First-principles data

When a tetragonal Os$_2$NpSi$_2$(100) slab (I4/mmm) (4.1 Å thick) is calculated with PET-OMat-S (machine-learned potential), the surface energy is 2.2 J/m². We ran GAM on monoclinic Cu$_2$Sr$_2$SiGe$_3$ (Pm) and found that its density of states within about 0.4 eV of the Fermi level is 0.350 states/eV per atom. We ran PBEsol on Ti2CuPt2 (Fmm2) and found that its density of states within about 0.4 eV of the Fermi level is 0.890 states/eV per atom. When Cu substituting for Be in Be2Zn2STe3 (P-4m2) (1 in 8) is calculated with HSE06, the theoretical widest gap near the Fermi level is 2.009 eV and the theoretical gap between filled and empty levels is 0.000 eV.